DFT results

We ran LAK on CsLaZr2Se6 (P-6m2) and found that its DOS within ~0.2 eV of E$_{F}$ is 0.155 states/eV per atom.

We ran WC on TiNbSi2 (Cmmm) (+1.2% biaxial strain in the (001) plane) and found that its DOS within ~0.2 eV of E$_{F}$ is 0.519 states/eV per atom.